[GAM] Sn2 Ta1 V1 (#44) (remark: doubtful: it includes the strain energy of another functional's geometry): energy of mixing from VSn and TaSn in the P6/mmm structure = 25.67 meV/atom